Computed values

crystal	symmetry	system	theory	minimum optical phonon frequency ω_min at the Γ point (imaginary modes negative) [1/cm]
Ga2PAs	P3m1	+1.5% biaxial strain in the (0001) plane	PBEsol	64.85